the gas-phase dissociative ionization e⁻ + SnH3(OSiMe3) → SnH2(OSiMe3) + H⁺ + 2 e⁻ by r2SCAN-D4//ωB97X-D3(BJ) (remark: not checked against measurements) -> thermodynamic energy threshold E<sub>thr</sub> at 0 K 16.62 eV